Simulation summary

Zr3Co2PtAl3 in P-62m, (10-10) surface, 12.0 Å film by DFT-HSE06 -> work function 3.82 eV
Al5Mn2Y in I4/mmm, neutral manganese-site vacancy (V_Mn), 32-atom supercell by DFT-r2SCAN -> average outward displacement of the defect's nearest neighbors -0.022 angstrom, largest host-atom relaxation distance 0.119 angstrom
Ag6Pt7 in R-3m by HISS (remark: doubtful) -> mean density of states in a window of roughly ±0.4 eV centred on EF 0.334 states/eV per atom
ZnCuAs (0001) in P-3m1, 21.6 Å thick film by DFT-HSE06 (remark: doubtful: it includes the strain energy of another functional's geometry) -> specific surface energy 0.65 J/m^2